DFT results

We ran PBE on Cs2BaZrS4 (space group P-3m1) and found that its DOS within ~0.2 eV of EF is 1.009 states/eV per atom.

We ran PBEsol on ZnHgBeTe3 (space group Cm) and found that its harmonic average of the effective mass of holes over crystal directions is 0.191 m0.